First-principles data

At the ωB97M-V/SMD//B3LYP-D4 level, the first transition state in the aqueous cleavage of the In-O bond of In(OH)2(H2O)-OZn(OH)(H2O)2 (a cluster model of an oxide of In, Ga, Zn or Sn, such as IGZO or ITO) by HF with H3O⁺ (3 further explicit waters, etchant at 1 mol/L, its parts already together, a path on which the metal first binds the new group; at this point: In-F forms) shows a WBI(In–O_leaving) of 0.38, a partial charge on the central In from IAO population analysis of 1.59 e, a net atomic charge of the leaving O from IAO population analysis of -0.98 e and a Wiberg index for the partially formed In-F bond of 0.11.

According to binary-encounter-Bethe (BEB) theory on Hartree-Fock orbitals with an ωB97M-V threshold, gaseous Si(O)MeCl (name: chloro(methyl)oxosilicon) (remark: not checked against measurements) has a total electron-impact ionization cross section at 12 eV of 0.118 Å², a total electron-impact ionization cross section at 15 eV of 0.771 Å², a total electron-impact ionization cross section at 20 eV of 2.89 Å², a total electron-impact ionization cross section at 30 eV of 6.14 Å², a total electron-impact ionization cross section at 50 eV of 8.97 Å² and a total electron-impact ionization cross section at 70 eV of 9.67 Å².

According to transition-state theory on HSE06-D3(BJ)//r²SCAN+rVV10, the reaction SiH2Cl2(g) → SiHCl2* + H* (dissociative adsorption) at two neighbouring top atoms (bare Si and bare Si) on Si(111) with H termination away from the reaction site (1.15 nm² cell) (remark: r2SCAN+rVV10 missed its lab check on barriers) has a log10 of the reaction rate per free site in s⁻¹ from the gas at 1 Torr and 400 °C of 4.3, a log10 of the reaction rate per free site in s⁻¹ from the gas at 1 Torr and 600 °C of 3.8, a log10 of the reaction rate per free site in s⁻¹ from the gas at 1 Torr and 800 °C of 3.6, a log10 of the reaction rate per free site in s⁻¹ from the gas at 1 Torr and 1000 °C of 3.4, a base-10 logarithm of the rate constant (s⁻¹) at 400 °C, with the adsorbed state as the initial state of 11.7 and a base-10 logarithm of the rate constant (s⁻¹) at 600 °C, with the adsorbed state as the initial state of 11.8.

According to DFT (PBEsol), tetragonal (P42/nmc) ZrO2 with La on 12.5% of the cation sites and compensating vacancies on 3.12% of the O sites, with the dopants clustered on neighbouring sites (stress-free, Zr28La4O62 cell) (remark: not checked against measurements; the tetragonal cell is distorted, and is tetragonal only on average; the atoms moved further after the cell was relaxed, which leaves some stress) has a calculated Eg (counting any defect levels) of 3.76 eV.

According to scalar-relativistic MP2, an isolated C⁰–As⁰ atom pair (lowest electronic state found, relative to the separate atoms) (remark: not checked against measurements) has a pair potential V(r) at r = 0.9 Å of 52.48 eV, a pair potential V(r) at r = 1 Å of 30.46 eV, a pair potential V(r) at r = 1.1 Å of 16.04 eV, a pair potential V(r) at r = 1.2 Å of 6.889 eV, a pair potential V(r) at r = 1.3 Å of 1.369 eV and a pair potential V(r) at r = 1.4 Å of -1.636 eV.

At the HSE06 ΔSCF on r²SCAN geometries level, a H–N defect pair (H_i–N_i) in monoclinic hafnium oxide (P21/c) (charge +2, atom: O with 1 N at 1.44 Å and 3 Hf at 2.21 to 2.39 Å, 1.4 Å from the defect) (remark: such values missed their lab check) shows a ΔEB(O 1s) relative to the same site in the perfect lattice of 3.41 eV and a ΔEB(O 1s) relative to the perfect-crystal O site average of 3.15 eV.

According to harmonic transition-state theory on rev-vdW-DF2, the reaction CCHOH* + O* → CCHO* + OH* on Ru(0001) (remark: this method missed its lab check on barriers) has a log₁₀(k1/s⁻¹), forward step, per site with θ = 1 for each adsorbed reactant, T = 200 °C of 7.6, a log₁₀(k1/s⁻¹), forward step, per site with θ = 1 for each adsorbed reactant, T = 300 °C of 8.6 and a log₁₀(k1/s⁻¹), forward step, per site with θ = 1 for each adsorbed reactant, T = 400 °C of 9.4.

At the RPBE//rev-vdW-DF2 level, Ta(HN(CH3)2)(NH)(ad) → Ta(NH)(ad) + HN(CH3)2(ad) (ε-TaN(10-11) slab, N termination) (remark: this method puts whole depositions too far uphill) shows an energy of reaction with all species adsorbed separately of -0.18 eV.

According to RPBE on r²SCAN+rVV10 geometries, a shorted capacitor of polar (Pca21) Hf0.5Zr0.5O2 (111) between Ru(0001) electrodes (6 cation planes thick, ordered alloy, hcp Ru strained to fit the film, abrupt single-domain model, polarization counted from cubic fluorite, with 1/2 N added for each outermost cation at its top interface, polarized away from the top interface) (remark: not checked against measurements) has a Φn(top interface) − Φn(stoichiometric top interface) of 0.27 eV.

At the CCSD(T)//PBE0-D3(BJ) level, the gas-phase reaction TiMeCl3 → TiMeCl2 + Cl shows a bond dissociation enthalpy at 298 K of 413.5 kJ/mol.

At the DFT (r2SCAN) level, a S interstitial (S_i) in NiAl (nickel monoaluminide) (Pm-3m) (another low site, S next to 4 Ni and 2 Al, 1.51 Å from the nearest ideal Al site) shows a shortest S-Ni interatomic distance of 2.08 Å and a shortest S-Al interatomic distance of 2.11 Å.

At the DFT (r2SCAN) level, BaTiO3 (P4mm) (tetragonal perovskite structure, in tension along [001], other stresses relaxed) (remark: in r2SCAN the structure is unstable, or nearly so, even before it's strained; the structure may change to another form before the highest stress) shows a length of the most stretched Ba–O bond at 12.5% tensile strain of 2.791 Å, a length of the most stretched Ba–O bond at 15% tensile strain of 2.795 Å, a length of the most stretched Ba–O bond at 17.5% tensile strain of 2.802 Å, a length of the most stretched Ba–O bond at 20% tensile strain of 2.811 Å, a length of the most stretched Ba–O bond at 22.5% tensile strain of 2.821 Å and a length of the most stretched Ba–O bond at 25% tensile strain of 2.834 Å.

According to HSE06 (relaxed in HSE06), a substitutional fluorine impurity (F_O) in amorphous In-Ga-Zn-O of composition In:Ga:Zn = 3:2:1 (remark: a learned potential made the glass; not checked against measurements) has a σ(ΔE_rxn) over sites for filling V_O from ½F2 (q = 0 → +1, EF = EC) of 0.32 eV and a σ(ΔE_rxn) over sites for filling V_O from ½F2 (q = +2 → +1, EF = EC) of 0.32 eV.

According to hybrid DFT (HSE06), Nb on Mo's site beside N on S's site in free-standing monolayer 2H-MoS2 (remark: such sites, shapes and spins missed their lab check) has a total magnetic moment (spin only) in charge state +1 of 1 μB, a nearest-neighbour Nb–N distance in charge state +1 of 1.97 Å, a q_Bader(Nb), charge state +1 of 1.86 e, a nearest-neighbour N–Nb distance in charge state +1 of 1.97 Å, a q_Bader(N), charge state +1 of -1.18 e and a total magnetic moment (spin only) in charge state 0 of 0.0 μB.

At the HSE06 ΔSCF on r²SCAN geometries level, an In atom (neighbours O at 2.10, 2.14, 2.17, 2.21, 2.29 and 2.51 Å; nearest metal Zn at 2.90 Å; 2.34 Å from the defect) at interstitial H (charge +1; as a hydroxyl; nearest metals Zn at 2.3 Å, In at 2.3 Å, Zn at 2.4 Å, Ga at 2.7 Å and Zn at 3.0 Å) in amorphous mixed oxide of indium, gallium and zinc in the atomic proportions 2:1:3 (remark: not checked against measurements; a learned potential made the glass; without the cell's charged background, about 0.2 eV higher per unit of positive charge) shows an In 3d core-level binding energy shift relative to the In average in the defect-free film of 0.42 eV.

According to HSE06 (partly with r²SCAN force constants) + T-matrix and Boltzmann transport, a Ni interstitial (Ni_i) in zincblende aluminum antimonide (neutral, 1e20 defects/cm³) (remark: the same calculation in r2SCAN missed its lab check) has an average rate of phonon scattering by defects at 0.5 THz from bond-stiffness changes alone of 0.012 ns⁻¹, an average rate of phonon scattering by defects at 1 THz from bond-stiffness changes alone of 0.31 ns⁻¹, an average rate of phonon scattering by defects at 1.5 THz from bond-stiffness changes alone of 6.7 ns⁻¹, an average rate of phonon scattering by defects at 2 THz from bond-stiffness changes alone of 34 ns⁻¹ and an average rate of phonon scattering by defects at 3 THz from bond-stiffness changes alone of 30 ns⁻¹.